Calculated properties

Within r2SCAN meta-GGA, PtZn4 in Im-3m is found to have a density of 8.11 g/cm³, a cohesive energy of 2.60 eV/atom and a states at Fermi level of 0.11 per eV per atom.